Calculated properties

PBEsol predicts that YPtBi in F-43m has a formation energy of -1.06 eV/atom.

Boltzmann equation in r2SCAN predicts that Na2KAsO4 in I-42m has a share of the lattice thermal conductivity that is tunnelling between modes at 300 K by the Boltzmann equation in r2SCAN of 15.00 %, a ratio of the best direction's lattice thermal conductivity to the worst's at 300 K by the Boltzmann equation in r2SCAN of 1.71, a lattice thermal conductivity in its worst direction at 300 K by the Boltzmann equation in r2SCAN of 1.60 W/(m K), a mean width of the phonons, as a share of their frequency, at 300 K by the Boltzmann equation in r2SCAN of 4.60 % and a mean lattice thermal conductivity in r2SCAN at 300 K of 2.4 W/(m K).

r2SCAN gives La3ScO6 in Ia-3 a density of 5.57 g/cm³, an energy above competing phases of 119 meV/atom and a cohesive energy of 6.93 eV/atom.

Boltzmann equation in r2SCAN, with Ga's mass set to 114.8 predicts that GaMg2CuSe4 in I-42m (temperature: 300, mass of: Ga, mass: 114.8) has a mean lattice thermal conductivity at 300 K by the Boltzmann equation in r2SCAN, with one element's mass changed of 5.98 W/(m K), a lattice thermal conductivity in its best direction at 300 K by the Boltzmann equation in r2SCAN, with one element's mass changed of 6.18 W/(m K), a lattice thermal conductivity in its worst direction at 300 K by the Boltzmann equation in r2SCAN, with one element's mass changed of 5.57 W/(m K), a ratio of the best direction's lattice thermal conductivity to the worst's at 300 K by the Boltzmann equation in r2SCAN, with one element's mass changed of 1.11, a mean lattice thermal conductivity with one isotope of each element at 300 K by the Boltzmann equation in r2SCAN, with one element's mass changed of 6.10 W/(m K) and a mean width of the phonons, as a share of their frequency, at 300 K by the Boltzmann equation in r2SCAN, with one element's mass changed of 1.60 %.

r2SCAN predicts that Rh5BaAs3 in Cmcm has a shear modulus of 58 GPa and a Young's modulus of 155 GPa.

anisotropic Eliashberg theory in r2SCAN predicts that ZnBa2 in I4/mmm has a superconducting temperature by anisotropic Eliashberg theory in r2SCAN, with any correction for spin-orbit coupling of 0.8 K.

r2SCAN+rVV10 predicts that MgBaTe2 in Pnma has a Debye mean of the sound speeds of 2.15 km/s, a highest sound speed in any direction of 3.65 km/s, a lowest sound speed in any direction of 1.67 km/s, an acoustic impedance of a polycrystal of 17.1 MRayl and a least lattice thermal conductivity at 300 K by Cahill's model of 0.37 W/(m K).

r2SCAN, with independent particles gives hcp Dy in P63/mmc a film's extinction coefficient k at 365 nm of 2.88 and a film's refractive index n at 365 nm of 1.57.